First-principles data

Formula; Space group; Method; Remark; Result
MgGeN2; No. 156; GGA-PBEsol; doubtful: the gap is so narrow that the bands may be inverted; average electron effective mass 0.11 m₀
NiPSe3; No. 12; rVV10; not the ground state; wavenumber of the lowest-lying optical phonon at the Brillouin zone centre (negative if imaginary) 68.92 cm⁻¹
RbCdPO4; No. 82; WC; -; mean atomic volume 18.9 Å^3/atom
Ru3WO8; No. 71; r²SCAN+D3(BJ); doubtful: the cell and its end members may not have kept one structure; energy of mixing ΔE_mix (reference states: RuO2 and WO2, both in space group P42/mnm) -78.21 meV atom⁻¹
ordered Cd0.2Mg0.8S0.4Se0.6; No. 160; PET-OMAD-S (machine-learned potential); -; formation enthalpy -1.14 eV/atom
RbHgInF6; No. 149; GGA-PBEsol; -; "wavenumber of the lowest-lying optical phonon at the Brillouin zone centre (negative if imaginary) 47.13 cm⁻¹; mean clamped-ion dielectric constant 2.244; directionally averaged long-wavelength refractive index 1.498; optical anisotropy Δn (ne − no) -0.111"
LaGa3Al2; No. 164; r2SCAN meta-GGA; doubtful; "basal-plane Drude plasma energy ħω_p 6.047 eV; (ρλ)_avg over directions 17.52 10⁻¹⁶ Ω m²"
NbNi5; Cmmm; HISS; -; density of electronic states g(E) within roughly 0.2 eV on either side of the Fermi level 0.410 states/eV per atom